## PbAl3CdAs5 (P1, no. 1), (013) surface plane
DFT-r2SCAN results
surface formation energy: 0.70 J/m²

## ZrAgKTe2S (P21/m, no. 11)
r2SCAN+rVV10 results
V/N: 27.6 Å^3/atom

## GaNa2TeO4F3 (Imma, no. 74)
DFT-r2SCAN results
rigidity modulus: 60 GPa
elastic modulus: 152 GPa

## NiAu31Tl15PbSb2As2P28 (Pm)
DFT (LDA) results
magnetic moment: 0.00 μ_B/atom

## Y2Ca2Se5 (P-3m1, no. 164)
DD-r2SCANH with spin-orbit coupling results
calculated electronic band gap: 3.01 eV

## AgTiTaO5 (C2/m), (001) surface
DFT-r2SCAN results
surface formation energy: 0.71 J/m²

## Cr2AlY2F15 (R-3, no. 148)
DFT-r2SCAN results
remark: the magnetic order is undecided
magnetic moment: 0.00 μ_B/atom

## V3Te3I (P3m1, no. 156)
r2SCAN+D4 results
K_0: 31 GPa

## BaGe4O9 (barium tetragermanate) (Pca21, no. 29)
DFT-r2SCAN results
rigidity modulus: 49 GPa
elastic modulus: 126 GPa

## gamma-InSe (R3m)
DD-r2SCANH with spin-orbit coupling results
E_g^dir − E_g (DD-r2SCANH): 0.00 eV

## garnet-type calcium scandium germanate
DFT-r2SCAN results
E_f: -2.93 eV per atom

## NiCo2Mg2Si (Cmcm, no. 63)
DFT-PBEsol results
E_f: -0.33 eV per atom

## AlVO4 (aluminum vanadate) (Cmcm, no. 63)
DFT-r2SCAN results
energy gain upon hole self-trapping: 0.15 eV
energy of the self-trapped hole level above the valence band maximum: 0.80 eV

## Mo3Ca2O8 (R3m, no. 160)
DFT-HSE06 results
E_f: -2.36 eV per atom

## Ta3Se7 (Pmmn, no. 59), NM calculation
r2SCAN+rVV10 results
D_calc: 8.17 g/cc
E_coh per atom: 5.22 eV per atom
density of states at the Fermi energy: 0.293 per eV per atom

## HfTi2O6 (C2/m)
DFT-r2SCAN results
V/N: 11.4 Å^3/atom

## Al2BeMgSi2N6 (Pc, no. 7)
DFT-r2SCAN results
magnetic moment: 0.00 μ_B/atom

## Y6CsSi8 (Immm, no. 71)
DFT-r2SCAN results
rigidity modulus: 43 GPa
elastic modulus: 103 GPa

## GaIrRuTi (F-43m, no. 216)
DFT-r2SCAN results
calculated electronic band gap: 0.06 eV

## AlRh2Fe7 (P4/mmm, no. 123)
DFT-PBEsol results
maximum local magnetic moment: 2.81 Bohr magnetons
magnetic polarization J: 1.74 T
abs((N_↑ − N_↓)/(N_↑ + N_↓)) at E_F: 26 %
energy of the lowest non-ferromagnetic order relative to the ferromagnetic state: 13 meV per magnetic atom

## CaFe2O4-type La2BaO4, (100) surface plane
r2SCAN+rVV10 results
surface formation energy: 0.97 J/m²

## Pd32C (Pm-3m, no. 221), NM calculation
DFT-r2SCAN results
V/N: 14.7 Å^3/atom

## CaSr2Li2Na2Si2N6 (P1, no. 1), (001) surface plane
DFT-r2SCAN results
remark: may be polar
surface formation energy: 0.89 J/m²

## HfNb2O6 (P42/mnm)
DFT-r2SCAN results
magnetic moment: 0.00 μ_B/atom